monoclinic GaAl$_{2}$AsSb$_{2}$ (Pm) by GW (G0W0@PBEsol) -> calculated minimum direct band gap 1.016 eV
LiInCl2 (P4/mmm), on the lattice of LiAgCl2 by optB88-vdW -> calculated minimum direct band gap 2.686 eV